First-principles data

PBEsol+DMFT gives C₆H₁₂N₂PdS₄ (P1̄) a max. long-lived d moment (PM state) of 0.011 Bohr magnetons and a maximum instantaneous local moment of a d shell of 0.798 Bohr magnetons.

PBEsol+DMFT gives Al1 Ga1 Ir1 Ni1 (F4̄3m) a max. long-lived d moment (PM state) of 0.103 Bohr magnetons, a maximum instantaneous local moment of a d shell of 0.973 Bohr magnetons and a quasiparticle mass renormalisation of 1.179.

PBEsol+DMFT gives CuMoO4-III (P-1) (remark: not the ground state) a max. long-lived d moment (PM state) of 0.877 Bohr magnetons and a maximum instantaneous local moment of a d shell of 0.965 Bohr magnetons.

PBEsol+DMFT gives Al2 Ru1 (I4/mmm) a max. long-lived d moment (PM state) of 0.042 Bohr magnetons, a maximum instantaneous local moment of a d shell of 1.383 Bohr magnetons and a quasiparticle mass renormalisation of 1.093.

PBEsol+DMFT predicts that Co2Cu5Al (R-3m) (+1.5% uniaxial strain along [0001]) has a max. long-lived d moment (PM state) of 0.972 Bohr magnetons, a maximum instantaneous local moment of a d shell of 1.650 Bohr magnetons and a quasiparticle mass renormalisation of 2.581.

PBEsol+DMFT predicts that As4 La2 Mn1 Ru3 (P4̄m2) has a max. long-lived d moment (PM state) of 3.423 Bohr magnetons and a maximum instantaneous local moment of a d shell of 3.613 Bohr magnetons.

PBEsol+DMFT predicts that La3 O7 Pd2 (I4/mmm) has a max. long-lived d moment (PM state) of 0.229 Bohr magnetons, a maximum instantaneous local moment of a d shell of 1.147 Bohr magnetons and a quasiparticle mass renormalisation of 1.431.

PBEsol+DMFT predicts that Fe2 O9 Pb1 Sr3 (P3̄m1) has a max. long-lived d moment (PM state) of 3.763 Bohr magnetons and a maximum instantaneous local moment of a d shell of 3.922 Bohr magnetons.

PBEsol+DMFT gives Mo1 Te4 V1 (P3̄m1) (-1% (0001) biaxial strain) a max. long-lived d moment (PM state) of 0.761 Bohr magnetons, a maximum instantaneous local moment of a d shell of 2.007 Bohr magnetons and a quasiparticle mass renormalisation of 1.750.

PBEsol+DMFT predicts that Au4 Cd3 Ti2 (P3̄m1) has a max. long-lived d moment (PM state) of 0.425 Bohr magnetons, a maximum instantaneous local moment of a d shell of 1.763 Bohr magnetons and a quasiparticle mass renormalisation of 1.325.

PBEsol+DMFT predicts that CaMgCo2Si2 (P-3m1) (at 6 GPa) has a max. long-lived d moment (PM state) of 0.170 Bohr magnetons, a maximum instantaneous local moment of a d shell of 1.321 Bohr magnetons and a quasiparticle mass renormalisation of 1.308.

PBEsol+DMFT gives Mn3 Ni7 (C2/m) (remark: not the ground state) a max. long-lived d moment (PM state) of 3.503 Bohr magnetons and a maximum instantaneous local moment of a d shell of 3.670 Bohr magnetons.

PBEsol+DMFT gives MnNi2Bi3S6 (C2/m) a max. long-lived d moment (PM state) of 2.353 Bohr magnetons and a maximum instantaneous local moment of a d shell of 2.767 Bohr magnetons.

PBEsol+DMFT gives Co4 Cu1 Mn1 Sn2 (P4/mmm) (+1.5% (001) biaxial strain) a max. long-lived d moment (PM state) of 3.383 Bohr magnetons and a maximum instantaneous local moment of a d shell of 3.566 Bohr magnetons.

PBEsol+DMFT gives Ge1 Mn3 (P6₃/mmc) (at 4 GPa) a max. long-lived d moment (PM state) of 1.451 Bohr magnetons, a maximum instantaneous local moment of a d shell of 2.375 Bohr magnetons and a quasiparticle mass renormalisation of 3.360.

PBEsol+DMFT predicts that Be5 Fe1 (F4̄3m) ([001] axis strained uniaxially by -1.5%) has a max. long-lived d moment (PM state) of 0.786 Bohr magnetons, a maximum instantaneous local moment of a d shell of 1.749 Bohr magnetons and a quasiparticle mass renormalisation of 1.782.

PBEsol+DMFT predicts that SrCaNb2O6 (Pmn21) (+2.25% uniaxial strain along [010], other dimensions held) has a max. long-lived d moment (PM state) of 0.235 Bohr magnetons, a maximum instantaneous local moment of a d shell of 1.498 Bohr magnetons and a quasiparticle mass renormalisation of 1.287.

PBEsol+DMFT predicts that Ta6FeAlGa (P-6) (+0.5% uniaxial strain along [0001]) has a max. long-lived d moment (PM state) of 0.143 Bohr magnetons, a maximum instantaneous local moment of a d shell of 1.726 Bohr magnetons and a quasiparticle mass renormalisation of 1.050.

PBEsol+DMFT gives Fe5B2Si (I4/mcm) (+0.8% uniaxial strain along [100]) a max. long-lived d moment (PM state) of 1.171 Bohr magnetons, a maximum instantaneous local moment of a d shell of 2.040 Bohr magnetons and a quasiparticle mass renormalisation of 2.600.

PBEsol+DMFT predicts that Ti5C2N3 (Immm) (+1.5% biaxial strain in the (001) plane) has a max. long-lived d moment (PM state) of 0.109 Bohr magnetons, a maximum instantaneous local moment of a d shell of 1.472 Bohr magnetons and a quasiparticle mass renormalisation of 1.149.

PBEsol+DMFT predicts that Co2 Fe4 Pd1 (I4mm) (-1.6% (110) biaxial strain) has a max. long-lived d moment (PM state) of 2.443 Bohr magnetons and a maximum instantaneous local moment of a d shell of 2.707 Bohr magnetons.

PBEsol+DMFT gives FeRh2S4 (P-1) a max. long-lived d moment (PM state) of 0.828 Bohr magnetons, a maximum instantaneous local moment of a d shell of 1.758 Bohr magnetons and a quasiparticle mass renormalisation of 1.929.

PBEsol+DMFT predicts that Co3 Ir1 Ru1 (R3m) has a max. long-lived d moment (PM state) of 0.644 Bohr magnetons, a maximum instantaneous local moment of a d shell of 1.605 Bohr magnetons and a quasiparticle mass renormalisation of 1.758.

PBEsol+DMFT predicts that Nb (Im-3m) has a max. long-lived d moment (PM state) of 0.132 Bohr magnetons, a maximum instantaneous local moment of a d shell of 1.744 Bohr magnetons and a quasiparticle mass renormalisation of 1.121.

PBEsol+DMFT gives Bi1 Cr1 O3 (Pm3̄m) a max. long-lived d moment (PM state) of 2.849 Bohr magnetons and a maximum instantaneous local moment of a d shell of 3.003 Bohr magnetons.

PBEsol+DMFT gives inverse trirutile WV₂O₆ ([100] axis strained uniaxially by +1.5%) a max. long-lived d moment (PM state) of 1.904 Bohr magnetons and a maximum instantaneous local moment of a d shell of 2.150 Bohr magnetons.

PBEsol+DMFT predicts that Mn3 O8 Se1 (P2) (remark: not the ground state) has a max. long-lived d moment (PM state) of 2.955 Bohr magnetons and a maximum instantaneous local moment of a d shell of 3.151 Bohr magnetons.

PBEsol+DMFT gives Sr2Mn4Si3Ge (Amm2) a max. long-lived d moment (PM state) of 2.085 Bohr magnetons and a maximum instantaneous local moment of a d shell of 2.701 Bohr magnetons.

PBEsol+DMFT gives Ga10 La2 Ni1 (I4/mmm) (+1% (100) biaxial strain) a max. long-lived d moment (PM state) of 0.044 Bohr magnetons, a maximum instantaneous local moment of a d shell of 0.985 Bohr magnetons and a quasiparticle mass renormalisation of 1.042.

PBEsol+DMFT predicts that Li1 Lu1 Ni1 Si1 (F4̄3m) has a max. long-lived d moment (PM state) of 0.000 Bohr magnetons and a maximum instantaneous local moment of a d shell of 0.998 Bohr magnetons.

PBEsol+DMFT predicts that Fe3 Ni1 (P2/m) ([100] axis strained uniaxially by +2%) has a max. long-lived d moment (PM state) of 1.939 Bohr magnetons and a maximum instantaneous local moment of a d shell of 2.426 Bohr magnetons.

PBEsol+DMFT gives L21 FeCo₂Ga (at 6 GPa) a max. long-lived d moment (PM state) of 2.563 Bohr magnetons and a maximum instantaneous local moment of a d shell of 2.773 Bohr magnetons.